{"formula": "a-InGaO (In:Ga = 1:5)", "case": "In atom (neighbours O at 2.11, 2.12, 2.15, 2.20 and 2.58 Å; nearest metal Ga at 2.93 Å; 2.09 Å from the defect) at an O vacancy holding one H (charge 0; as H on metal; the missing O was bonded to 1 In and 2 Ga; nearest metals Ga at 1.9 Å, In at 2.1 Å, Ga at 2.1 Å, Ga at 3.1 Å and Ga at 3.6 Å)", "xc": "HSE06 on r²SCAN geometries", "remark": "a learned potential made the glass; this form is never the stable one in HSE06", "net s spin on the atom (in its PAW sphere) [electrons]": 0.061, "net p spin on the atom (in its PAW sphere) [electrons]": 0.041, "net d spin on the atom (in its PAW sphere) [electrons]": 0.011}
{"formula": "a-GaZnO (Ga:Zn = 1:1)", "case": "Zn atom (neighbours O at 1.87, 1.92 and 1.97 Å; nearest metal Ga at 2.90 Å; 2.08 Å from the defect) at an O vacancy (charge +1; the missing O was bonded to 1 Ga and 2 Zn; nearest metals Ga at 1.8 Å, Zn at 2.1 Å, Zn at 2.2 Å, Ga at 2.9 Å and Ga at 3.3 Å)", "xc": "LAK on r²SCAN geometries", "remark": "a learned potential made the glass; this form is never the stable one in HSE06", "net s spin on the atom (in its PAW sphere) [electrons]": 0.039, "net p spin on the atom (in its PAW sphere) [electrons]": 0.044, "net d spin on the atom (in its PAW sphere) [electrons]": 0.008}
{"formula": "amorphous InGaZnO4 (cooled at 3 K/ps)", "case": "O atom (neighbours Ga at 1.95 Å (which has 5 O), Zn at 2.04 Å (4 O), In at 2.25 Å (5 O), In at 2.42 Å (6 O); 2.68 Å from the defect) at an O vacancy (charge +1; the missing O was bonded to 3 In and 1 Zn; nearest metals In at 2.1 Å, Zn at 2.2 Å, In at 2.6 Å, In at 3.1 Å and In at 3.3 Å)", "xc": "LAK on r²SCAN geometries", "remark": "a learned potential made the glass; it may ionize in a larger cell; this form is never the stable one in HSE06", "net s spin on the atom (in its PAW sphere) [electrons]": 0.010, "net p spin on the atom (in its PAW sphere) [electrons]": 0.034}
{"formula": "amorphous mixed oxide of indium, gallium and zinc in the atomic proportions 5:1:6", "case": "In atom (neighbours O at 2.05, 2.05 and 2.14 Å; nearest metal Zn at 3.34 Å; 1.96 Å from the defect) with the most spin in its sphere at an O vacancy holding one H (charge 0; as H on metal; the missing O was bonded to 2 In and 2 Zn; nearest metals In at 2.0 Å, Zn at 2.0 Å, In at 2.2 Å, Zn at 2.7 Å and Ga at 3.6 Å)", "xc": "LAK on r²SCAN geometries", "remark": "a learned potential made the glass; this form is never the stable one in HSE06", "net s spin on the atom (in its PAW sphere) [electrons]": 0.159, "net p spin on the atom (in its PAW sphere) [electrons]": 0.122, "net d spin on the atom (in its PAW sphere) [electrons]": -0.009}
{"formula": "a-GaZnO (Ga:Zn = 5:1)", "case": "Ga atom (neighbours O at 1.85, 1.87 and 1.87 Å; H at 1.61 Å; nearest metal Ga at 2.79 Å; 1.61 Å from the defect) at an O vacancy holding one H (charge 0; as H on metal; the missing O was bonded to 2 Ga and 1 Zn; nearest metals Ga at 1.6 Å, Ga at 1.8 Å, Zn at 2.2 Å, Ga at 2.9 Å and Ga at 3.1 Å)", "xc": "r²SCAN", "remark": "a learned potential made the glass; it may ionize in a larger cell; this form is never the stable one in HSE06", "net s spin on the atom (in its PAW sphere) [electrons]": -0.009, "net p spin on the atom (in its PAW sphere) [electrons]": 0.006, "net d spin on the atom (in its PAW sphere) [electrons]": 0.020}
{"formula": "a-InZnO (In:Zn = 1:2)", "case": "In atom (neighbours O at 2.08, 2.14, 2.14, 2.18 and 2.24 Å; nearest metal Zn at 2.93 Å; 7.38 Å from the defect) at an O vacancy (charge +1; the missing O was bonded to 1 In and 3 Zn; nearest metals In at 2.2 Å, Zn at 2.4 Å, Zn at 2.5 Å, Zn at 2.6 Å and Zn at 3.3 Å)", "xc": "LAK on r²SCAN geometries", "remark": "a learned potential made the glass; the structure isn't a minimum in HSE06; it may ionize in a larger cell; this form is never the stable one in HSE06", "net s spin on the atom (in its PAW sphere) [electrons]": 0.000, "net p spin on the atom (in its PAW sphere) [electrons]": 0.000, "net d spin on the atom (in its PAW sphere) [electrons]": 0.000}
{"formula": "amorphous In-Ga-Zn oxide (In:Ga:Zn = 1:2:1)", "case": "In atom (neighbours O at 2.08, 2.09, 2.16, 2.18 and 2.25 Å; nearest metal Ga at 3.18 Å; 4.52 Å from the defect) at an O vacancy (charge +1; the missing O was bonded to 1 In, 2 Ga and 1 Zn; nearest metals Ga at 1.8 Å, In at 1.9 Å, Ga at 2.5 Å, Zn at 2.6 Å and Ga at 3.8 Å)", "xc": "LAK on r²SCAN geometries", "remark": "a learned potential made the glass; this form is never the stable one in HSE06", "net s spin on the atom (in its PAW sphere) [electrons]": 0.003, "net p spin on the atom (in its PAW sphere) [electrons]": 0.001, "net d spin on the atom (in its PAW sphere) [electrons]": 0.000}
{"formula": "amorphous Ga₂O₃", "case": "O atom (neighbours Ga at 1.88 Å (which has 3 O), Ga at 1.90 Å (4 O), Ga at 1.92 Å (5 O); 2.95 Å from the defect) at an O vacancy (charge +1; the missing O was bonded to 4 Ga; nearest metals Ga at 1.8 Å, Ga at 2.2 Å, Ga at 2.2 Å, Ga at 2.3 Å and Ga at 3.4 Å)", "xc": "LAK on r²SCAN geometries", "remark": "a learned potential made the glass; this form is never the stable one in HSE06", "net s spin on the atom (in its PAW sphere) [electrons]": 0.005, "net p spin on the atom (in its PAW sphere) [electrons]": 0.048}